Calculations on boron substituting for silicon adjacent to an oxygen vacancy (B_Si–V_O) in alpha-quartz silicon dioxide (charge 0, spin 1/2, about C1 symmetry, nucleus: O with 1 B at 1.36 Å and 1 Si at 1.62 Å, 3.55 Å from the atom with the most spin) with HSE06 yield a smallest-magnitude principal value of the ¹⁷O hyperfine tensor of -5.16 MHz, a ¹⁷O principal hyperfine coupling constant (middle by magnitude) of -5.18 MHz, a ¹⁷O principal hyperfine coupling constant (largest in magnitude) of -9.74 MHz and an A_iso^core(¹⁷O) of 0.94 MHz.